Calculated properties

transition-state theory on ωB97M-V//r²SCAN+rVV10 gives the reaction C3H9OSi* + H* → C3H10OSi at a full inhibitor layer of methoxytrimethylsilane (bound by SiMe3(OMe) + H* → SiC3H9* + CH4O; 2.5 per nm²) on amorphous HfO₂ film surface with an areal OH density of 6.7/nm² (1.19 nm² cell) (remark: r2SCAN+rVV10 missed its lab check on layers' densities and losses; one patch of a glass that a learned potential made) an Arrhenius parameter E_a for the forward rate constant at 250 °C of 0.78 eV, a log10 k_fwd (k_fwd in s⁻¹) at 250 °C of 4.9, a log10(k_rev/s⁻¹) at 250 °C of 12.9, a −k_B d ln k_des/d(1/T) of the gaseous product at 250 °C of 1.45 eV and a log10 of the desorption rate constant of the gaseous product in s⁻¹ at 250 °C of 4.4.

transition-state theory on HSE06-D3(BJ)//r²SCAN+rVV10 gives the reaction C3H4F3S* → C3H3F3 + S* + H* at a full inhibitor layer of CF3C2H4SH (bound by CF3C2H4SH + NH2* → C3H4SF3* + NH3; 3.4 per nm²) on a-Si₃N₄ with 4.3 NH₂/nm² and 4.3 NH/nm² (1.16 nm² cell) (remark: r2SCAN+rVV10 missed its lab check on layers' densities and losses; its edge-sharing tetrahedra may be unusually reactive; one patch of a glass that a learned potential made; the slab has a lower form) an Arrhenius parameter E_a for the forward rate constant at 250 °C of 2.01 eV, a log10 k_fwd (k_fwd in s⁻¹) at 250 °C of -6.4 and a log10(k_rev/s⁻¹) at 250 °C of 3.2.

transition-state theory on HSE06-D3(BJ)//r²SCAN+rVV10 predicts that the reaction C6H6O3P* + H* → C6H6 + HO3P* at a full inhibitor layer of phenylphosphonic acid (bound by PhPO3H2 + OH* → PC6H6O3* + H2O; 3.6 per nm²) on amorphous Al2O3 with 7.2 OH per nm² (1.11 nm² cell) (remark: r2SCAN+rVV10 missed its lab check on layers' densities and losses; a higher saddle may lie on the way; one patch of a glass that a learned potential made; the slab has a lower form) has an Arrhenius parameter E_a for the forward rate constant at 250 °C of 2.69 eV, a log10 k_fwd (k_fwd in s⁻¹) at 250 °C of -12.7 and a log10(k_rev/s⁻¹) at 250 °C of -17.9.